Ir4AgRh2 [Amm2] / r2SCAN meta-GGA / mean separation ⟨d⟩ between silver and its 12 closest neighbors 2.771 Å